Computed values

* θ-Al2O3 [C2/m], defect pair of a Ga substitutional on Al and a Mg substitutional on Al, charge +1, spin 1, on the Al site with 4 O at a mean 1.77 Å and the Al site with 6 O at a mean 1.93 Å, about C1 symmetry, nucleus: O with 3 Al at 1.77 to 1.87 Å, 2.63 Å from the atom with the most spin: DD-PBE0 on HSE06 geometries isotropic ¹⁷O hyperfine coupling a -5.37 MHz, axial ¹⁷O hyperfine coupling b (A∥ = a + 2b) -4.14 MHz, quadrupole coupling eQVzz/h of ¹⁷O 4.03 MHz, net spin on the atom (in its Voronoi cell) 0.044 electrons
* MgO [Fm-3m], Ti on Mg's site, charge 0, spin 1, about C2h symmetry, nucleus: O with 6 Mg at 2.10 to 2.11 Å, 4.7 Å from the atom with the most spin, mean of 12 alike: HSE06 isotropic ¹⁷O hyperfine coupling a -0.31 MHz, axial ¹⁷O hyperfine coupling b (A∥ = a + 2b) -0.12 MHz, quadrupole coupling eQVzz/h of ¹⁷O 0.09 MHz, net spin on the atom (in its Voronoi cell) 0.001 electrons
* Si2N2O [Cmc21], defect pair of N on the O site and O on the N site, charge +1, spin 1/2, about C1 symmetry, nucleus: O with 3 Si at 1.77 to 1.79 Å, part of the defect, 2.86 Å from the atom with the most spin: PBEsol on HSE06 geometries isotropic ¹⁷O hyperfine coupling a 3.38 MHz, axial ¹⁷O hyperfine coupling b (A∥ = a + 2b) -0.10 MHz, quadrupole coupling eQVzz/h of ¹⁷O 6.21 MHz, net spin on the atom (in its Voronoi cell) -0.002 electrons
* ordered Hf0.5Zr0.5O2 [Pc], defect pair of a Sc substitutional on Hf and an Y substitutional on Hf, polar orthorhombic phase, Hf and Zr in alternate (001) planes, charge -1, spin 1/2, about C1 symmetry, nucleus: O with 1 Hf at 2.08 Å, 1 Sc at 2.19 Å, 1 Zr at 2.22 Å and 1 O at 2.33 Å, 2.33 Å from the atom with the most spin: PBEsol on HSE06 geometries (remark: this charge is never the stable one) isotropic ¹⁷O hyperfine coupling a -34.5 MHz, axial ¹⁷O hyperfine coupling b (A∥ = a + 2b) -57.6 MHz, quadrupole coupling eQVzz/h of ¹⁷O -5.25 MHz, net spin on the atom (in its Voronoi cell) 0.376 electrons